SrCaZnF6 [Cmc21] by r2SCAN+U, scaled to measurement -> Mn²⁺ luminescence energy from r2SCAN+U 1.95 eV
CaF₆Mg₂ [P3̄1m] by r2SCAN+U, scaled to measurement -> Mn²⁺ luminescence energy from r2SCAN+U 2.39 eV
BaZnSiO4 [P63] by r2SCAN+U, scaled to measurement -> Mn²⁺ luminescence energy from r2SCAN+U 2.34 eV
Ge₂MgO₇Sr₂ melilite by r2SCAN+U, scaled to measurement -> Mn²⁺ luminescence energy from r2SCAN+U 2.42 eV
cadmium iodate [C2/c] by r2SCAN+U, scaled to measurement -> Mn²⁺ luminescence energy from r2SCAN+U 2.35 eV
orthorhombic cesium calcium iodide, ion: Mn2+ by r2SCAN+U, scaled to measurement -> Mn²⁺ luminescence energy from r2SCAN+U 2.19 eV
SrCdSiS4 [Ama2] by r2SCAN+U, scaled to measurement -> Mn²⁺ luminescence energy from r2SCAN+U 1.91 eV
cadmium metaphosphate [I4̄] by r2SCAN+U, scaled to measurement -> Mn²⁺ luminescence energy from r2SCAN+U 2.54 eV